First-principles data

Task: estimate the optB88-vdW//rev-vdW-DF2 result for AlI3 adsorbed on Al/Ni-terminated NiAl(110) precovered with 3.7 (Cp) per nm² (1.64 nm² cell) (remark: the same calculation in rev-vdW-DF2 missed its lab check on clean surfaces; an adsorbed state may be short-lived; it may split as it lands; the clean surface's cell may differ in width; it binds differently on the clean surface).
Answer: ΔΔE_ads vs. clean surface (positive = weaker binding) 0.36 eV

Q: What does HSE06//r2SCAN+rVV10 give for the reaction H(surface) + 1/2 Br2(g) → Br(surface) + 1/2 H2(g) on Ge(111):H, one H on each top Ge atom, after substituting Br for 0.8 H per nm² (in-plane supercell area: 1.25 nm2) (remark: r2SCAN+rVV10 missed its lab check on metals)?
A: The avg. reaction energy, zero to current coverage is -1.26 eV.

Task: estimate the r²SCAN result for an O atom (bonded to 2 In and 2 Zn; 2.57 Å from the defect) at an O vacancy holding one H (charge -1; as H on metal; the missing O was bonded to 1 In and 3 Zn; nearest metals In at 1.7 Å, Zn at 1.9 Å, Zn at 2.0 Å, Zn at 2.2 Å and Zn at 3.1 Å) in amorphous In-Zn oxide (In:Zn = 1:3) (remark: such values missed their lab check; a learned potential made the glass; it may ionize in a larger cell; metals trap two of the electrons, and in HSE06 such forms are almost never as stable as charge +1).
Answer: ¹⁷O quadrupole coupling C_Q (eQV_zz/h) 2.95 MHz and EFG tensor asymmetry 0.40

Task: estimate the r2SCAN+rVV10 result for CoCp2 adsorbed on hydroxylated wurtzite ZnO(0001), with 5.6 bridging OH per nm² (molecular adsorption, coverage 0.92 nm⁻²) (remark: the slab has an unscreened polarization field; at best metastable, as a reacted form is lower in r2SCAN+rVV10).
Answer: adsorbate charge state from Bader charge analysis (net charge, electron gain negative) -0.02 e, shift in the local vacuum level above the surface upon adsorption -0.05 eV and adsorbate magnetic moment, Hirshfeld spin analysis, magnitude 0.99 μB